Calculated properties

| Formula | Space group | Theory | Result |
|---|---|---|---|
| Sr8Bi4H2O | I4/mmm | r²SCAN+rVV10 | average Bader volume of Sr 20.9 Å^3; average Bader volume of Bi 58.5 Å^3; average Bader volume of O 17.6 Å^3; average Bader volume of H 11.8 Å^3 |
| Y3Pd2Ga3Ge | P-62m | r2SCAN | average Bader volume of Y 15.4 Å^3; average Bader volume of Pd 25.3 Å^3; average Bader volume of Ga 20.3 Å^3; average Bader volume of Ge 22.4 Å^3 |
| Co₃HfSc₂ | P4/mmm | r2SCAN | average Bader volume of Sc 10.8 Å^3; average Bader volume of Hf 13.9 Å^3; average Bader volume of Co 19.4 Å^3 |
| PdTiHf₄ | P4/mmm | r2SCAN | average Bader volume of Hf 20.0 Å^3; average Bader volume of Ti 17.6 Å^3; average Bader volume of Pd 22.2 Å^3 |